| Crystal | Space group | Functional | ΔH_f [eV/atom] |
|---|---|---|---|
| Rb2Cu3CoF12 | C2/m | r2SCAN+U | -2.2 |
| Ca3Mg7Cu4 | #12 | r²SCAN | -0.1 |
| Ti4Nb4Ir | #139 | r²SCAN | -0.2 |
| SrMg11Au | #12 | r²SCAN | -0.1 |
| TlPH2Se2 | #12 | r2SCAN+rVV10 | -0.2 |
| Ba2ScPt4Sn3 | #115 | r²SCAN | -0.9 |
| CsRb2TlBr4 | P2/m | r2SCAN+rVV10 | -1.7 |
| PrRuSi | P4/nmm | r²SCAN | -0.8 |
| Tl2AgSbCl6 | P21/c | r2SCAN+rVV10 | -1.1 |
| SrVF5 | #14 | r2SCAN+U | -3.7 |
| Sr2Ni3Sn5 | Ibam | r²SCAN | -0.4 |
| Sr2Mg3Zn | #166 | r²SCAN | -0.1 |